Formula  System  Functional  Remark  Initial-state O 1s core-level binding energy shift relative to the O average in the defect-free film [eV]  Initial-state ΔBE(O 1s) vs. the same atom without the defect [eV]
a-InGaZnO<sub>4</sub> obtained at a quenching rate of 3 K ps⁻¹  O atom (bonded to 2 In and 1 Ga; 3.21 Å from the defect) at interstitial H (charge -1; as a hydroxyl; nearest metals Ga at 2.5 Å, Zn at 2.5 Å, In at 2.6 Å, In at 2.6 Å and Zn at 3.3 Å)  r2SCAN meta-GGA  not checked against measurements; a learned potential made the glass; it may ionize in a larger cell; metals trap two of the electrons, and in HSE06 such forms are almost never as stable as charge +1; without the cell's charged background, about 0.2 eV higher per unit of positive charge; with the core hole its sign may differ  -0.39  -0.19